Simulation summary

- Pd2Au8Al (space group C2/m), (100) surface, 6.9 Å film: DFT-PBEsol specific surface energy 1.45 J/m²
- CrB-type scandium monosilicide, (100)-oriented surface, 4.0 Å slab: PET-MAD-S 1.6 (machine-learned potential) specific surface energy 1.89 J/m²
- HfPd4Sc3 (space group R-3m), (11-20)-oriented surface, 9.3 Å slab: DFT-r2SCAN specific surface energy 1.34 J/m²
- CoNi2 (space group I41/amd), (001)-oriented surface, 5.2 Å slab: DFT-PBEsol specific surface energy 2.94 J/m²
- MgO6Sc2Sn (space group P-3m1), (10-10)-oriented surface, 11.6 Å slab: DFT-PBEsol specific surface energy 0.77 J/m²
- HfPdCuSi2 (space group I-4m2), (100) surface, 5.6 Å film: DFT-PBEsol specific surface energy 2.11 J/m²
- Cu2GaPdSc4 (space group R-3m), (10-10)-oriented surface, 5.3 Å slab: GAM (remark: doubtful: it includes the strain energy of another functional's geometry) specific surface energy 1.69 J/m²
- AgCo2Cu (space group R-3m), (11-20)-oriented surface, 7.7 Å slab: EAM (force field) specific surface energy 1.50 J/m²
- YPd5Al2 (space group I4/mmm), (100) surface, 10.2 Å film: WC (remark: doubtful: it includes the strain energy of another functional's geometry) specific surface energy 1.72 J/m²
- MoNTa (space group R3m), (11-20)-oriented surface, 5.9 Å slab: DFT-HSE06 (remark: doubtful: it includes the strain energy of another functional's geometry) specific surface energy 2.63 J/m²
- Fe4IrAl5 (space group P4/mmm), (110) surface, 4.1 Å film: DFT-r2SCAN specific surface energy 1.47 J/m²
- AgAu4Pd4 (space group I4/mmm), (100)-oriented surface, 16.9 Å slab: DFT-HSE06 (remark: doubtful: it includes the strain energy of another functional's geometry) specific surface energy 1.35 J/m²
- europium hydride bromide (space group P4/nmm), (100)-oriented surface, 8.1 Å slab: SevenNet-0 (machine-learned potential) specific surface energy 0.40 J/m²
- Ga3P2As (space group C2/m), (100) surface, 11.8 Å film: MACE-MPA-0 (machine-learned potential) specific surface energy 0.52 J/m²
- AlCoIrMn (space group F-43m), (110)-oriented surface, 4.1 Å slab: SevenNet-0 (machine-learned potential) specific surface energy 2.01 J/m²
- As3B5Sb2 (space group C2), (100)-oriented surface, 3.9 Å slab: DFT-PBEsol specific surface energy 1.58 J/m²
- Ca3In2Mg2 (space group Immm), (001)-oriented surface, 10.5 Å slab: DFT-r2SCAN specific surface energy 0.60 J/m²
- Sc4SiTe3 (space group I4/mmm), (100)-oriented surface, 8.5 Å slab: MACE-MPA-0 (machine-learned potential) specific surface energy 0.41 J/m²
- CsKO4Pt2 (space group Amm2), (010)-oriented surface, 7.6 Å slab: MACE-MPA-0 (machine-learned potential) specific surface energy 0.17 J/m²
- CN2Zr8 (space group C2/m), (001)-oriented surface, 14.6 Å slab: DFT-r2SCAN specific surface energy 1.63 J/m²
- BeZnS2 (space group Pna21), (100) surface, 15.5 Å film: PET-OMAD-S (machine-learned potential) specific surface energy 0.55 J/m²
- GePd2Si (space group P4mm), (110)-oriented surface, 9.6 Å slab: DFT-r2SCAN specific surface energy 0.74 J/m²
- InLa2Zn (space group P4/mmm), (110)-oriented surface, 13.3 Å slab: DFT-r2SCAN specific surface energy 0.86 J/m²
- AuBr6Cs2Cu (space group I4/mmm), (100)-oriented surface, 15.1 Å slab: DFT-r2SCAN specific surface energy 0.13 J/m²
- InGeO3 (space group P-31m), (10-10) surface, 4.6 Å film: DFT-r2SCAN specific surface energy 1.12 J/m²
- BaPdP (space group P-6m2), (11-20) surface, 8.3 Å film: r²SCAN+SOC (remark: doubtful: it includes the strain energy of another functional's geometry) specific surface energy 0.87 J/m²
- Cd2MgSSe2 (space group Cmc21), (010)-oriented surface, 10.9 Å slab: SCAN (remark: doubtful: it includes the strain energy of another functional's geometry) specific surface energy 0.43 J/m²
- Al3Ni4Zn (space group P4/mmm), (110)-oriented surface, 10.1 Å slab: SG4 (remark: doubtful: it includes the strain energy of another functional's geometry) specific surface energy 1.91 J/m²
- Bi2La6Zn (space group P-62m), (10-10)-oriented surface, 7.5 Å slab: HISS (remark: doubtful: it includes the strain energy of another functional's geometry) specific surface energy 0.79 J/m²
- CoMo3Ni2Si3 (space group Imm2), (100)-oriented surface, 7.4 Å slab: r²SCAN+rVV10 specific surface energy 2.22 J/m²
- LuPb2 (space group I4/mmm), (101)-oriented surface, 3.6 Å slab: r²SCAN+rVV10+SOC specific surface energy 0.71 J/m²
- BaCuCrTe3 (space group P21/m), (010) surface, 4.2 Å film: PBEsol+SOC (remark: doubtful: it includes the strain energy of another functional's geometry) specific surface energy 0.37 J/m²